With HISS, we obtain for an In vacancy close to the interface between Al₂O₃ and the In-terminated InP(001) surface (distance into InP from interface 1 of 0.2 Å, interface 1 being the upper (001) face of InP with cation termination, against Al₂O₃, neighbours 3 O + 2 P) (remark: one site in one model; one charge is only metastable; the defect moves or rebonds away from this site; includes a wider rearrangement of the stack; the same calculation in HSE06 missed its lab check) a thermodynamic charge-state transition energy (+3/+2) from the valence band top of InP of 1.94 eV and a thermodynamic charge-state transition energy (+1/0) from the valence band top of InP of 3.44 eV.